According to MACE-MPA-0 (machine-learned potential), NaAlVO4 in I-4 has a lowest optical phonon at the zone centre (negative if imaginary) of 118.5 cm⁻¹.
At the PBEsol level, CaCd2Zn2Te5 in R3m (-1.5% uniaxial strain along [0001]) shows a volume of 33 Å³/atom.
According to r2SCAN, monoclinic InHg2CuTe4 in Cm ((010)-plane biaxial strain: +3.6%) has a lowest optical phonon at the zone centre (negative if imaginary) of 21.76 cm⁻¹.
According to PBEsol, rhombohedral InTlO2 in R-3m has a formation energy of -1.2 eV/atom.
At the SevenNet-l3i5 (machine-learned potential) level, NiTiAl2 in P3m1 shows a bulk modulus of 114 GPa.
At the AM05 level, cubic FeRuZrGe in F-43m shows a formation energy of -0.5 eV/atom.
At the PET-MAD-S 1.6 (machine-learned potential) level, monoclinic Au2Te2Se in C2/m shows a volume of 24 Å³/atom.
According to LDA, monoclinic TiZr2Zn3N6 in C2/m has a calculated smallest direct gap of 1.272 eV.